Formula, Space group, Method, Remark, Energy of mixing from BiVO4 and BiSbO4 in the I41/a structure [meV/atom]
Bi2O8SbV, I-4, LDA, doubtful: the cell and its end members may not have kept one structure, 17.62